Calculated properties

Na4 O5 U1 (I4/m, no. 87), +2.25% strain along [001], no Poisson relaxation by PBEsol -> ε(0) 12.6
Al1 Li1 Pd1 Zr1 (P4_2/mmc, no. 131) by PET-OMat-S (machine-learned potential) -> volume per atom 16.4 Å^3/atom
Mg1 Ru1 Sc2 (P4/mmm, no. 123) by PBEsol -> volume per atom 19.7 Å^3/atom
Ca3 Cd1 O4 (R-3m, no. 166) by PBEsol -> electron effective mass m* 0.52 m_e
Sr4Zn8SnGeSi6 (I-42m), at 2.5 GPa by r2SCAN -> unit cell dimension a 6.055 angstrom, c-axis lattice parameter 20.95 angstrom, mass density 5.332 g/cc, average nearest-neighbor distance 2.631 angstrom, minimum first-shell distance around Zn 2.399 angstrom, maximum distance from Zn to its first-shell neighbors 2.670 angstrom
Mo1 Si4 Ti3 (Pm, no. 6), -4.5% (001) biaxial strain by r2SCAN -> maximum distance from Ti to its first-shell neighbors 2.768 angstrom, strain perpendicular to the (001) plane 5.272 %
Ga1 Pd2 Sc1 (Cmcm, no. 63) by r2SCAN -> density of states within about 0.2 eV of the Fermi energy 0.446 states/eV per atom
Cd2 Mg2 Se3 Te1 (Cm, no. 8) by r2SCAN -> electron effective mass m* 0.17 m_e
carbon disulfide (Cmce, no. 64) by r2SCAN+D3(BJ) -> volume per atom 25.5 Å^3/atom
As1 Mg2 P7 (P1, no. 1), -3% uniaxial strain parallel to [001] by PET-OMAD-S (machine-learned potential) -> elastic strain energy 5.871 meV/atom, stress along the uniaxial loading direction (positive for tension) -3.117 GPa
CuPt-ordered In2AsSb (R3m), at 2 GPa by PBEsol -> density of states within about 0.2 eV of the Fermi energy 0.035 states/eV per atom
O3 Sb1 Ti1 (R3m, no. 160) by MS2 -> density of states within about 0.2 eV of the Fermi energy 0.727 states/eV per atom, electron spin polarization in an energy window around EF 98.92 %, maximum local spin moment 0.892 Bohr magnetons